At the r2SCAN level, CsZnAs (Imma) shows a density of 4.36 g/cm³, an energy above competing phases of 31 meV/atom and a cohesive energy of 2.21 eV/atom.
At the rev-vdW-DF2 level, AlBr₂I (Cm, monoclinic) shows a density of 4.29 g/cm³ and an energy above competing phases of 23 meV/atom.
According to r2SCAN, LaPd3H4 (Pm-3m) has a density of 8.58 g/cm³, an energy above competing phases of 316 meV/atom and a states at Fermi level of 0.23 per eV per atom.
At the r2SCAN level, SnTiZr (P6₃/mmc, hexagonal) shows a density of 7.13 g/cm³, an energy above competing phases of 50 meV/atom, a cohesive energy of 5.03 eV/atom and a states at Fermi level of 0.24 per eV per atom.
When LaO9P3 (amorphous) is measured, the density is 3.26 g/cm³ (melt-quenched glass). According to r2SCAN, LaO₉P₃ (C222₁, orthorhombic) has a density of 3.42 g/cm³, an energy above competing phases of -10 meV/atom and a cohesive energy of 5.78 eV/atom.
At the r2SCAN+rVV10 level, Cl₃I₃Ni₂Pb (P3, trigonal) shows a density of 5.08 g/cm³, an energy above competing phases of 106 meV/atom and a cohesive energy of 3.12 eV/atom.
At the r2SCAN+rVV10 level, Br₂Ge₂I₅La₆ (C2/m, monoclinic) shows a density of 5.37 g/cm³, an energy above competing phases of 40 meV/atom, a cohesive energy of 4.51 eV/atom and a states at Fermi level of 0.31 per eV per atom.
According to r2SCAN+rVV10, As₂BaCu₂ (I4/mmm, tetragonal) has a density of 6.73 g/cm³, an energy above competing phases of 6 meV/atom, a cohesive energy of 3.95 eV/atom and a states at Fermi level of 0.46 per eV per atom.
At the r2SCAN level, ThSn4Sb5 (R-3m) shows a density of 7.18 g/cm³, an energy above competing phases of 159 meV/atom, a cohesive energy of 3.30 eV/atom and a states at Fermi level of 0.63 per eV per atom.
As measured, AgGaGeS4 (Fdd2) has a density of 3.97 g/cm³ (X-ray density, X-ray diffraction). According to r2SCAN+rVV10, AgGaGeS₄ (I4̄, tetragonal) has a density of 4.04 g/cm³, an energy above competing phases of -2 meV/atom and a cohesive energy of 3.75 eV/atom.
According to r2SCAN+rVV10, CoH₆LiSr₂ (Fm3̄m, cubic) (spin-unpolarized) has a density of 3.95 g/cm³, a cohesive energy of 2.95 eV/atom and a states at Fermi level of 0.38 per eV per atom.
According to BEEF-vdW, Ba₃MoO₆ (Fm3̄m, cubic) has a density of 5.63 g/cm³.
At the r2SCAN level, Sc2Rh6P (Fm-3m) shows a density of 8.96 g/cm³, an energy above competing phases of -30 meV/atom, a cohesive energy of 5.76 eV/atom and a states at Fermi level of 0.79 per eV per atom.
In experiments on Mg2CoH5 (P4/nmm), the density is 2.882 g/cm³. At the r2SCAN level, Mg2CoH5 (I4mm) shows a density of 2.92 g/cm³, an energy above competing phases of 12 meV/atom and a cohesive energy of 2.77 eV/atom.
At the r2SCAN level, F₄N₂O₃Ti₃ (Amm2, orthorhombic) shows a density of 2.91 g/cm³, an energy above competing phases of 157 meV/atom, a cohesive energy of 5.78 eV/atom and a states at Fermi level of 0.16 per eV per atom.
Experiment gives FeSe2 (Pa-3) a density of 7.34 g/cm³ (dzharkenite, pyrite type, from X-ray cell). At the r2SCAN level, pyrite-type FeSe₂ shows a density of 7.39 g/cm³ and a cohesive energy of 3.51 eV/atom.
According to r2SCAN, Ag₃K₃Sb₂ (R3̄m, rhombohedral) has a density of 4.57 g/cm³, an energy above competing phases of -30 meV/atom and a cohesive energy of 2.46 eV/atom.
At the r2SCAN level, CaMg2P2 (P-3m1) shows a density of 2.32 g/cm³, an energy above competing phases of -109 meV/atom and a cohesive energy of 3.60 eV/atom.
According to r2SCAN+rVV10, BaMgSn₂Zn (P4/nmm, tetragonal) has a density of 5.74 g/cm³, an energy above competing phases of -17 meV/atom, a cohesive energy of 3.09 eV/atom and a states at Fermi level of 0.24 per eV per atom.
At the r2SCAN level, Heusler InPd₂Zr shows a density of 9.75 g/cm³, an energy above competing phases of -27 meV/atom, a cohesive energy of 4.82 eV/atom and a states at Fermi level of 0.66 per eV per atom.
According to r2SCAN, AgTi₂ (I4/mmm, tetragonal) has a density of 6.60 g/cm³, an energy above competing phases of -7 meV/atom, a cohesive energy of 4.12 eV/atom and a states at Fermi level of 0.54 per eV per atom.
According to r2SCAN+D4, Cl₃OW (Imm2, orthorhombic) has a density of 4.45 g/cm³ and an energy above competing phases of -6 meV/atom.
At the r2SCAN level, CLa₂N₂O₂ (P3̄m1, trigonal) shows a density of 4.99 g/cm³, an energy above competing phases of -67 meV/atom and a cohesive energy of 6.72 eV/atom.
At the r2SCAN+rVV10 level, I₆MgPt (P3̄1m, trigonal) shows a density of 5.54 g/cm³ and a cohesive energy of 2.61 eV/atom.